a-InGaZnO4 at a low density of 4.75 g/cm³, Zn atom (bonded to 4 O; 2.47 Å from the defect) at interstitial H (charge -1; as a hydroxyl; nearest metals Ga at 2.3 Å, Zn at 2.5 Å, Ga at 2.7 Å, Ga at 2.8 Å and Zn at 3.0 Å); HSE06 on r2SCAN geometries (remark: such values missed their lab check; a learned potential made the glass; it may ionize in a larger cell; metals trap two of the electrons, and in HSE06 such forms are almost never as stable as charge +1; includes a lasting rearrangement of the glass); ⁶⁷Zn quadrupole coupling constant (C_Q) 18.4 MHz